{"compound": "a free-standing (110) film of 10 cation layers cut from zinc blende (F-43m) GaN", "system": "indexed on a 4.5 × 4.5 × 4.5 Å cell, bare", "method": "r2SCAN+rVV10", "remark": "not checked against measurements", "surface excess stress parallel to the cell edge of length 3.18 Å (positive values indicate tension) [N/m]": -1.00, "in-plane surface stress normal to the 3.18 Å lattice vector (positive = tensile) [N/m]": -0.07, "absolute in-plane shear surface stress parallel to the 3.18 Å cell edge [N/m]": 0.01}
{"compound": "hydroxylated α-cristobalite SiO₂(101) with 4.9 single silanols per nm²", "system": "reaction O-Mo(NtBu)2(NMe2)* + H2S → O-Mo(NtBu)2(SH)* + HNMe2 (co-reactant's ligand exchange; following O-H* + Mo(NtBu)2(NMe2)2 → O-Mo(NtBu)2(NMe2)* + HNMe2; the grafted Mo is bonded to one O of the surface), slab model with a 1.63 nm² lateral cell", "method": "rev-vdW-DF2//r2SCAN+rVV10", "remark": "r2SCAN+rVV10 missed its lab check on barriers", "energy barrier measured from an intermediate [eV]": 0.51, "ΔE‡ measured from the infinitely separated reactants [eV]": -0.17, "reverse activation barrier with an intermediate as starting state [eV]": 0.57, "overall activation energy, largest rise from any state to a later one, with desorption included [eV]": 0.82}
{"compound": "Cu native-oxide surrogate, Cu₂O(100) with 5.6 bridging OH per square nanometer", "system": "bis(ethylcyclopentadienyl)ruthenium adsorbed on a full inhibitor layer of bis(dimethylamino)dimethylsilane (bound by SiMe2(NMe2)2 + H* → SiC4H12N* + C2H7N; 1.4 per nm²), 1.43 nm² slab cell, gas phase at 10 Pa", "method": "transition-state theory on optB88-vdW//r2SCAN+rVV10", "remark": "not checked against measurements; with estimated vibrations", "lg θeq for molecular adsorption at 250 °C, with no reactions considered": -5.5}
{"compound": "amorphous In-Zn-O with In:Zn = 1:5", "system": "O atom (bonded to 4 Zn at 1.91 to 2.13 Å), non-defective cell, melt-quench realization 2", "method": "LAK on r2SCAN geometries", "remark": "such values missed their lab check; a learned potential made the glass", "C_Q (e²qQ/h) of ¹⁷O [MHz]": 2.70}